restructured amorphous SiO$_{2}$ bearing OH groups, of which 0.7 per nm² have been replaced with chlorine (1.45 nm² cell) was studied in r²SCAN+rVV10 (remark: from a provisional projection; one patch of a glass that a learned potential made), where its mean ICOHP of the intact Si–O back bonds before modification, for surface Si bonded to 1 Cl of the added atoms equals -8.80 eV and its avg. ICOHP (Si–O back bonds, intact), after modification, surface Si bound to 1 added Cl equals -8.74 eV.
initially bare rutile TiO2(110), after replacing 5.2 O per nm² by 2 Cl each (1.15 nm² cell) was studied in r²SCAN+rVV10 (remark: a rebuilt layer, which a real surface needn't reach; from a provisional projection; sensitive to the slab's thickness), where its average ICOHP of the intact Ti–O back bonds before surface modification (lifted surface Ti bonded to 4 added Cl) equals -4.78 eV and its average ICOHP of the intact Ti–O back bonds after modification for a lifted surface Ti atom bonded to 4 added Cl equals -4.79 eV.
fluorine-modified amorphous HfO$_{2}$ (bare starting surface, 10.0 substitutions/nm², each replacing one O with 2 F) (1.20 nm² cell) was studied in r²SCAN+rVV10 (remark: a rebuilt layer, which a real surface needn't reach; from a provisional projection; one patch of a glass that a learned potential made; the slab may be too thin), where its mean ICOHP of the intact Hf–O back bonds before modification, for surface Hf bonded to 1 F of the added atoms equals -4.35 eV and its avg. ICOHP (Hf–O back bonds, intact), after modification, surface Hf bound to 1 added F equals -4.43 eV.
Within r²SCAN+rVV10, initially bare amorphous Al2O3, after replacing 7.2 O per nm² by 2 F each (1.11 nm² cell) (remark: a rebuilt layer, which a real surface needn't reach; from a provisional projection; one patch of a glass that a learned potential made; the slab may be too thin) is found to have a mean ICOHP of the intact Al–O back bonds before modification, for surface Al bonded to 1 F of the added atoms of -5.57 eV and an avg. ICOHP (Al–O back bonds, intact), after modification, surface Al bound to 1 added F of -5.97 eV.
Within r²SCAN+rVV10, a rearranged form of amorphous InGaZnO4 with OH, after replacing 5.2 OH per nm² by Br (1.16 nm² cell) (remark: a rebuilt layer, which a real surface needn't reach; from a provisional projection; one patch of a glass that a learned potential made) is found to have a mean ICOHP of the intact In–O back bonds before modification, for surface In bonded to 2 Br of the added atoms of -3.37 eV and an avg. ICOHP (In–O back bonds, intact), after modification, surface In bound to 2 added Br of -3.71 eV.
initially bare monoclinic ZrO2(-111), after replacing 0.8 O per nm² by 2 Cl each (1.33 nm² cell) was studied in r²SCAN+rVV10 (remark: from a provisional projection), where its mean ICOHP of the intact Zr–O back bonds before modification, for surface Zr bonded to 1 Cl of the added atoms equals -3.97 eV and its avg. ICOHP (Zr–O back bonds, intact), after modification, surface Zr bound to 1 added Cl equals -4.05 eV.
Within r²SCAN+rVV10, the initially clean wurtzite ZnO(10-10) surface after adsorption of 3.0 HCl molecules per nm² (1.34 nm² cell) (remark: from a provisional projection) is found to have a mean ICOHP of the intact Zn–O back bonds before modification, for surface Zn bonded to 1 Cl of the added atoms of -2.41 eV and an avg. ICOHP (Zn–O back bonds, intact), after modification, surface Zn bound to 1 added Cl of -1.95 eV.
hydroxylated rutile SnO2(110), with 4.7 terminal OH and 4.7 bridging OH per nm², after adsorbing 0.8 HCl per nm² (1.29 nm² cell) was studied in r²SCAN+rVV10 (remark: from a provisional projection; sensitive to the slab's thickness), where its mean ICOHP of the intact Sn–O back bonds before modification, for surface Sn bonded to 1 Cl of the added atoms equals -4.54 eV and its avg. ICOHP (Sn–O back bonds, intact), after modification, surface Sn bound to 1 added Cl equals -4.63 eV.